Calculated properties

Compound, System, Method, Remark, Result
amorphous SiO₂ surface bearing 4.1 OH groups per nm², "reaction O-[C6H12BO2]* + MoO2Cl2 → O-MoOCl2(O[C6H12BO2])* at a full inhibitor layer of pinacolborane (bound by HBpin + H* → BC6H12O2* + H2; 2.8 per nm²), less one molecule per cell,, simulation cell cross-section 1.45 nm²", r²SCAN+rVV10, not checked against measurements; one patch of a glass that a learned potential made; the slab has a lower form, transition-state energy relative to the separated reactants 0.88 eV; activation energy from the adsorbed state 1.51 eV; E(adsorbed products) − E(separated reactants) -0.17 eV
amorphous Si3N4 with 4.3 NH2 and 4.3 NH per nm², "reaction [C2F3O2]* + Hf(NMe2)4 → NMe2* + [C2F3O2]Hf(NMe2)3 (Hf(NMe2)4 = tetrakis(dimethylamido)hafnium) at a full inhibitor layer of CF3COOH (bound by CF3COOH + NH2* → C2O2F3* + NH3; 3.4 per nm²), 1.16 nm² cell", HSE06-D3(BJ)//r²SCAN+rVV10, not checked against measurements; an unconfirmed saddle; its edge-sharing tetrahedra may be unusually reactive; one patch of a glass that a learned potential made; the slab has a lower form, transition-state energy relative to the separated reactants 2.28 eV; activation energy from the adsorbed state 2.88 eV
Ru(0001) (clean surface), "reaction Ru(tmm)(CO)3 → Ru(tmm)(CO)3* (between the inhibitors; Ru(tmm)(CO)3 = tricarbonyl(trimethylenemethane)ruthenium) at a full inhibitor layer of butylamine (bound by BuNH2 → C4H10N* + ½ H2; 2.5 per nm²), simulation cell cross-section 1.57 nm²", r²SCAN+rVV10, "not checked against measurements; the inhibitors move aside, over an unknown barrier; the top may be a constrained point on the way into the layer", transition-state energy relative to the separated reactants 0.29 eV; activation energy from the adsorbed state 0.93 eV